First-principles data

Crystal & Space group & System & Method & Remark & Result \\
\hline
PtS2 & R-3m & 2D form, 1L nanosheet & LDA & - & calculated smallest direct gap 1.885 eV \\
HgSb2S2Cl2 & C2/m & - & PBEsol & - & volume 26 Å³/atom \\
InNi2Zn & I4/mmm & - & PBEsol+DMFT & - & calculated band gap 0.0 eV \\
RhBiS & P213 & Ni substituting for Rh, 25% Ni & OFR2 & - & calculated gap between filled and empty levels 0.000 eV \\
Ag3Au4Bi & Pmma & Va_Ag^0 (site 3 of 3), 32 atoms per supercell, pure elements as reference & PBEsol & doubtful: the cell, or its vacuum, may be too small for this result & formation energy 0.4 eV \\
Cl6SnSrTl2 & R3 & Sr_Tl^0 (site 2 of 2), simulation box of 30 atoms & HSE06 & - & mean outward shift of the defect site's first shell of neighbours -0.369 Å; largest shift of a host atom 1.520 Å \\
FeGaPt3(0 0 1) & C2/c & 6.6 Å slab & PBEsol+DMFT & - & largest lasting moment of a d shell in the paramagnet 2.926 μB; largest instantaneous moment of a d shell 3.061 μB \\
F8Ni2SrZn(0 1 0) & Cmmm & 10.5 Å slab & r2SCAN & - & ionization energy 6.3 eV \\